Calculated properties

Formula & Space group & System & Theory & Result \\
\hline
Ga5AlN6 & P3m1 & +0.8% biaxial strain in the (0001) plane & GFN1-xTB (tight binding) & cell volume per atom 13 Å3/atom \\
NaLiNb2O6 & R3 & -3.6% biaxial strain in the (0001) plane, other dimensions held & HSE06@PBE & theoretical E$_{gap}$ 5.2 eV \\